r²SCAN+rVV10 gives a (110)-oriented CaScPd2 surface in Fm-3m a surface energy per unit area of 1.06 J m-2.
r2SCAN predicts that VIrSb in F-43m has a highest magnetic moment on any atom of 1.52 μ_B, a spontaneous magnetization of 0.00 T, a magnitude of the spin polarisation of the Fermi-level density of states of 0.0 % and an energy advantage of parallel spin alignment over the best alternative arrangement of -42 meV per magnetic atom.